Calculated properties

Task: estimate the HSE06 result for Mg3Zn3B2N6 in I4mm (remark: doubtful: it includes the strain energy of another functional's geometry).
Answer: mixing enthalpy with respect to P4/mmm Mg3BN3 and P4/mmm Zn3BN3 -22.25 meV/atom